First-principles data

## ordered Mg$_{0.5}$Zn$_{0.5}$O [Pm, no. 6], under biaxial strain of -2.25% in the (001) plane
MACE-MPA-0+D3(BJ) (machine-learned potential) results
strain-induced change in total energy: 6.494 meV per atom
mean in-plane normal stress in the tension-positive convention: -3.789 GPa

## ordered In$_{0.5}$Ga$_{0.5}$P [P$\bar{4}$m2, no. 115]
r²SCAN results
mean atomic volume: 22.9 Å³/atom

## TiVGe$_2$ (titanium vanadium germanide) [Pmmm, no. 47], at p = 6 GPa
PBEsol results
maximum distance from Ge to its first-shell neighbors: 2.886 Å
ΔV/V: -3.858 %

## intermetallic MnFe$_3$ [Pm$\bar{3}$m, no. 221]
MEAM (force field) results
Voigt–Reuss–Hill shear modulus: 46.35 GPa
Young's modulus E in the Hill approximation: 127.1 GPa
single-crystal elastic constant C11: 193.3 GPa
single-crystal elastic constant C12: 149.3 GPa
single-crystal elastic constant C44: 75.92 GPa
Poisson's ratio from the Hill-averaged bulk and shear moduli: 0.371

## Mo$_2$ZrN$_3$ (molybdenum zirconium nitride) [P$\bar{3}$m1, no. 164]
PBE results
remark: doubtful
unit-cell parameter c: 16.50 Å

## zinc-blende Si$_{0.5}$Ge$_{0.5}$ [F$\bar{4}$3m, no. 216]
r²SCAN results
density ρ: 3.923 g/cm^3
mean NN distance: 2.401 Å
cell parameter a: 5.545 Å
shortest interatomic distance involving Si: 2.401 Å

## intermetallic Ni$_2$HgSn [P6mm, no. 183]
PBE results
remark: doubtful: it includes the strain energy of another functional's geometry
energy per atom referenced to the P$\bar{6}$m2 atomic arrangement: 8.895 meV per atom

## Fe (elemental iron) [Fm$\bar{3}$m, no. 225]
WC results
electronic density of states near the Fermi level (within about 0.2 eV): 1.611 states/eV per atom
average band velocity magnitude at E$_F$: 3.783 10⁵ m/s